First-principles data

r2SCAN with semicore states run on amorphous InGaZnO₄ generated with a cooling rate of 270 K/ps, O atom (bonded to 4 Zn at 1.95 to 2.02 Å), defect-free quenched configuration #3 (remark: such values missed their lab check; a learned potential made the glass) finished: quadrupole coupling C_Q of ¹⁷O = 2.20 MHz
r2SCAN+rVV10 run on dimerized Si(100)-(2×1) with one terminal Si-F bond per dimer atom, etch step (*Si)2(*SiF)SiF + H2O(g) → (*Si)2SiF(OH) + *SiHF (H2O breaking the Si-Si dimer bond), cell area 1.18 nm² (remark: not checked against measurements) finished: adsorption energy before reaction (negative if bound) = -0.53 eV, reaction energy (from the separated reactants to the product) = -1.37 eV
RPBE run on Zr adatom on Ni(111) (remark: the same calculation in r2SCAN+rVV10 missed its lab check on metal adatoms) finished: adsorption energy from the free atom (negative if bound) = -5.910 eV
r2SCAN run on amorphous Ga₂O₃, H atom (neighbours Ga at 1.56 Å (which has 3 O), Ga at 2.04 Å (3 O); nearest O at 2.55 and 2.56 Å) at an O vacancy holding one H (charge -1; as H on metal; the missing O was bonded to 3 Ga; nearest metals Ga at 1.5 Å, Ga at 1.7 Å, Ga at 2.2 Å, Ga at 2.9 Å and Ga at 3.4 Å) (remark: such values missed their lab check, which had only other elements; a learned potential made the glass; metals trap two of the electrons, and in HSE06 such forms are almost never as stable as charge +1; includes a lasting rearrangement of the glass) finished: quadrupole coupling C_Q of ²H = 0.080 MHz, field-gradient asymmetry η = 0.17
ωB97M-V/SMD//B3LYP-D4 run on aqueous cleavage of the Si-C bond of Si(OH)3-CH2OH (a cluster model of a low-k film, as made or after a plasma) by water, in neat water with 3 additional explicit waters, associative route (remark: this method missed its lab check) finished: electronic energy of the reactant complex relative to the separated reactants = -44.9 kJ/mol, electronic energy of the first transition state relative to the separated reactants (Si-O forms and 2 H transfers) = 23.5 kJ/mol, electronic energy of the intermediate relative to the separated reactants (adduct) = 17.5 kJ/mol, electronic energy of the second transition state relative to the separated reactants (Si-C breaks and H transfer) = 112.0 kJ/mol, electronic energy of the product complex relative to the separated reactants = -153.2 kJ/mol
HSE06 run on V_C near SiO₂/4H-SiC on the polar (0001) and (000-1) faces, 1.3 Å beneath the SiO₂-covered (0001) Si face of 4H-SiC, interface 1, site coordinated to 4 Si (remark: one site in one model; a metastable level; this method missed its lab check) finished: transition level above valence band of 4H-SiC (-1/-2) = 2.72 eV, transition level below conduction band of 4H-SiC (-1/-2) = 0.42 eV, transition level above valence band of amorphous SiO2 (-1/-2) = 4.88 eV, transition level below conduction band of amorphous SiO2 (-1/-2) = 2.59 eV
r2SCAN+rVV10 run on single Cu adatom on 1 ML pseudomorphic Ag/Ru(0001) (remark: this method missed its lab check on metal adatoms; the added element's arrangement is assumed) finished: adsorption energy from the free atom (negative if bound) = -2.833 eV
ωB97X-D3(BJ) run on gas-phase reaction CH3C(O)OH + SiCl(OSiH3)3 → HCl + Si(OSiH3)3(OC(O)(CH3)), second reactant: a molecular model of a chloride; surface modeled: silica finished: H-O distance (reacting bond in the first reactant) = 0.97 Å, H-O Mayer bond order (reacting bond in the first reactant) = 0.95, Si-Cl distance (reacting bond in the second reactant) = 2.06 Å, Si-Cl Mayer bond order (reacting bond in the second reactant) = 1.12, Hirshfeld charge on the Si at the reaction site in the second reactant = 0.57 e